When monoclinic CoMnAsO6 [C2/c] is calculated with r2SCAN+U, the F_vib including zero-point energy at 50 K is 80 meV per atom, the F_vib including zero-point energy at 100 K is 79 meV per atom, the F_vib including zero-point energy at 200 K is 74 meV per atom, the F_vib including zero-point energy at 298 K is 63 meV per atom, the F_vib including zero-point energy at 600 K is -5 meV per atom and the F_vib including zero-point energy at 1000 K is -150 meV per atom. When rhombohedral Zn4MnSe5 [R3m] is calculated with r²SCAN, the F_vib including zero-point energy at 50 K is 28 meV per atom, the F_vib including zero-point energy at 100 K is 23 meV per atom, the F_vib including zero-point energy at 200 K is 1 meV per atom, the F_vib including zero-point energy at 298 K is -32 meV per atom, the F_vib including zero-point energy at 600 K is -176 meV per atom and the F_vib including zero-point energy at 1000 K is -426 meV per atom. We ran r2SCAN+U on tetragonal PbMn(SO4)2 [P4_32_12] and found that its F_vib including zero-point energy at 50 K is 85 meV per atom, its F_vib including zero-point energy at 100 K is 83 meV per atom, its F_vib including zero-point energy at 200 K is 70 meV per atom, its F_vib including zero-point energy at 298 K is 52 meV per atom, its F_vib including zero-point energy at 600 K is -39 meV per atom and its F_vib including zero-point energy at 1000 K is -210 meV per atom. We ran r²SCAN on Sr2CaTeO6 [P21/c] and found that its F_vib including zero-point energy at 50 K is 61 meV per atom, its F_vib including zero-point energy at 100 K is 59 meV per atom, its F_vib including zero-point energy at 200 K is 48 meV per atom, its F_vib including zero-point energy at 298 K is 29 meV per atom, its F_vib including zero-point energy at 600 K is -65 meV per atom and its F_vib including zero-point energy at 1000 K is -247 meV per atom. When cubic IrSbTe [P2_13] is calculated with r²SCAN, the F_vib including zero-point energy at 50 K is 28 meV per atom, the F_vib including zero-point energy at 100 K is 25 meV per atom, the F_vib including zero-point energy at 200 K is 5 meV per atom, the F_vib including zero-point energy at 298 K is -25 meV per atom, the F_vib including zero-point energy at 600 K is -162 meV per atom and the F_vib including zero-point energy at 1000 K is -404 meV per atom. We ran r²SCAN on rhombohedral Sc5Ti3N8 [R-3m] and found that its F_vib including zero-point energy at 50 K is 73 meV per atom, its F_vib including zero-point energy at 100 K is 73 meV per atom, its F_vib including zero-point energy at 200 K is 67 meV per atom, its F_vib including zero-point energy at 298 K is 56 meV per atom, its F_vib including zero-point energy at 600 K is -15 meV per atom and its F_vib including zero-point energy at 1000 K is -163 meV per atom. When YP3O9 [Cc] is calculated with r²SCAN, the F_vib including zero-point energy at 50 K is 97 meV per atom, the F_vib including zero-point energy at 100 K is 96 meV per atom, the F_vib including zero-point energy at 200 K is 87 meV per atom, the F_vib including zero-point energy at 298 K is 72 meV per atom, the F_vib including zero-point energy at 600 K is -3 meV per atom and the F_vib including zero-point energy at 1000 K is -152 meV per atom. When triclinic GdWO4Br [P-1] is calculated with r²SCAN, the F_vib including zero-point energy at 50 K is 58 meV per atom, the F_vib including zero-point energy at 100 K is 54 meV per atom, the F_vib including zero-point energy at 200 K is 38 meV per atom, the F_vib including zero-point energy at 298 K is 13 meV per atom, the F_vib including zero-point energy at 600 K is -100 meV per atom and the F_vib including zero-point energy at 1000 K is -306 meV per atom. We ran r2SCAN+rVV10 on orthorhombic Rb2CoS2 [Ibam] and found that its F_vib including zero-point energy at 50 K is 26 meV per atom, its F_vib including zero-point energy at 100 K is 20 meV per atom, its F_vib including zero-point energy at 200 K is -4 meV per atom, its F_vib including zero-point energy at 298 K is -39 meV per atom, its F_vib including zero-point energy at 600 K is -191 meV per atom and its F_vib including zero-point energy at 1000 K is -452 meV per atom. We ran r²SCAN on monoclinic AgCuGeSe3 [Cc] and found that its F_vib including zero-point energy at 50 K is 24 meV per atom, its F_vib including zero-point energy at 100 K is 18 meV per atom, its F_vib including zero-point energy at 200 K is -8 meV per atom, its F_vib including zero-point energy at 298 K is -45 meV per atom, its F_vib including zero-point energy at 600 K is -201 meV per atom and its F_vib including zero-point energy at 1000 K is -469 meV per atom. When rhombohedral MnPSe3 [R-3] is calculated with r2SCAN+rVV10, the F_vib including zero-point energy at 50 K is 34 meV per atom, the F_vib including zero-point energy at 100 K is 29 meV per atom, the F_vib including zero-point energy at 200 K is 9 meV per atom, the F_vib including zero-point energy at 298 K is -22 meV per atom, the F_vib including zero-point energy at 600 K is -159 meV per atom and the F_vib including zero-point energy at 1000 K is -399 meV per atom. When monoclinic CoTeSe2 [P2_1/m] is calculated with r2SCAN+rVV10, the F_vib including zero-point energy at 50 K is 27 meV per atom, the F_vib including zero-point energy at 100 K is 21 meV per atom, the F_vib including zero-point energy at 200 K is -2 meV per atom, the F_vib including zero-point energy at 298 K is -36 meV per atom, the F_vib including zero-point energy at 600 K is -185 meV per atom and the F_vib including zero-point energy at 1000 K is -441 meV per atom. When SnH5C2PO3 [Cc] is calculated with r2SCAN+rVV10, the F_vib including zero-point energy at 50 K is 183 meV per atom, the F_vib including zero-point energy at 100 K is 181 meV per atom, the F_vib including zero-point energy at 200 K is 173 meV per atom, the F_vib including zero-point energy at 298 K is 160 meV per atom, the F_vib including zero-point energy at 600 K is 99 meV per atom and the F_vib including zero-point energy at 1000 K is -22 meV per atom. When tetragonal ZrSiS [P4/nmm] is calculated with r²SCAN, the F_vib including zero-point energy at 50 K is 48 meV per atom, the F_vib including zero-point energy at 100 K is 46 meV per atom, the F_vib including zero-point energy at 200 K is 36 meV per atom, the F_vib including zero-point energy at 298 K is 17 meV per atom, the F_vib including zero-point energy at 600 K is -82 meV per atom and the F_vib including zero-point energy at 1000 K is -271 meV per atom. We ran r²SCAN on monoclinic K4P2O6·4H2O [Cc] and found that its F_vib including zero-point energy at 50 K is 150 meV per atom, its F_vib including zero-point energy at 100 K is 148 meV per atom, its F_vib including zero-point energy at 200 K is 137 meV per atom, its F_vib including zero-point energy at 298 K is 121 meV per atom, its F_vib including zero-point energy at 600 K is 43 meV per atom and its F_vib including zero-point energy at 1000 K is -105 meV per atom. When monoclinic Ba3Sr2CaO6 [C2/m] is calculated with r²SCAN, the F_vib including zero-point energy at 50 K is 36 meV per atom, the F_vib including zero-point energy at 100 K is 33 meV per atom, the F_vib including zero-point energy at 200 K is 16 meV per atom, the F_vib including zero-point energy at 298 K is -12 meV per atom, the F_vib including zero-point energy at 600 K is -137 meV per atom and the F_vib including zero-point energy at 1000 K is -363 meV per atom. When monoclinic Sr2(SeO4)F2 [C2/c] is calculated with r²SCAN, the F_vib including zero-point energy at 50 K is 59 meV per atom, the F_vib including zero-point energy at 100 K is 57 meV per atom, the F_vib including zero-point energy at 200 K is 44 meV per atom, the F_vib including zero-point energy at 298 K is 23 meV per atom, the F_vib including zero-point energy at 600 K is -79 meV per atom and the F_vib including zero-point energy at 1000 K is -270 meV per atom. We ran r²SCAN on Ag2Sc2GeO6 [C2/m] and found that its F_vib including zero-point energy at 50 K is 63 meV per atom, its F_vib including zero-point energy at 100 K is 61 meV per atom, its F_vib including zero-point energy at 200 K is 50 meV per atom, its F_vib including zero-point energy at 298 K is 32 meV per atom, its F_vib including zero-point energy at 600 K is -61 meV per atom and its F_vib including zero-point energy at 1000 K is -239 meV per atom. When tetragonal MnFeS2 [P-4m2] is calculated with r2SCAN+rVV10, the F_vib including zero-point energy at 50 K is 39 meV per atom, the F_vib including zero-point energy at 100 K is 36 meV per atom, the F_vib including zero-point energy at 200 K is 20 meV per atom, the F_vib including zero-point energy at 298 K is -5 meV per atom, the F_vib including zero-point energy at 600 K is -125 meV per atom and the F_vib including zero-point energy at 1000 K is -342 meV per atom. When triclinic BaCo(SO4)2 [P-1] is calculated with r2SCAN+U, the F_vib including zero-point energy at 50 K is 88 meV per atom, the F_vib including zero-point energy at 100 K is 86 meV per atom, the F_vib including zero-point energy at 200 K is 75 meV per atom, the F_vib including zero-point energy at 298 K is 58 meV per atom, the F_vib including zero-point energy at 600 K is -27 meV per atom and the F_vib including zero-point energy at 1000 K is -191 meV per atom. We ran r2SCAN+rVV10 on monoclinic Ba2YSe3 [C2/m] and found that its F_vib including zero-point energy at 50 K is 21 meV per atom, its F_vib including zero-point energy at 100 K is 15 meV per atom, its F_vib including zero-point energy at 200 K is -11 meV per atom, its F_vib including zero-point energy at 298 K is -49 meV per atom, its F_vib including zero-point energy at 600 K is -209 meV per atom and its F_vib including zero-point energy at 1000 K is -480 meV per atom. We ran r²SCAN on MgTeO4 [Cmmm] and found that its F_vib including zero-point energy at 50 K is 77 meV per atom, its F_vib including zero-point energy at 100 K is 77 meV per atom, its F_vib including zero-point energy at 200 K is 70 meV per atom, its F_vib including zero-point energy at 298 K is 58 meV per atom, its F_vib including zero-point energy at 600 K is -15 meV per atom and its F_vib including zero-point energy at 1000 K is -165 meV per atom. When orthorhombic Sc5As4Te [Immm] is calculated with r²SCAN, the F_vib including zero-point energy at 50 K is 32 meV per atom, the F_vib including zero-point energy at 100 K is 29 meV per atom, the F_vib including zero-point energy at 200 K is 13 meV per atom, the F_vib including zero-point energy at 298 K is -15 meV per atom, the F_vib including zero-point energy at 600 K is -143 meV per atom and the F_vib including zero-point energy at 1000 K is -371 meV per atom. We ran r2SCAN+rVV10 on monoclinic Cu2MgSiTe3S [Cm] and found that its F_vib including zero-point energy at 50 K is 32 meV per atom, its F_vib including zero-point energy at 100 K is 27 meV per atom, its F_vib including zero-point energy at 200 K is 5 meV per atom, its F_vib including zero-point energy at 298 K is -27 meV per atom, its F_vib including zero-point energy at 600 K is -167 meV per atom and its F_vib including zero-point energy at 1000 K is -412 meV per atom.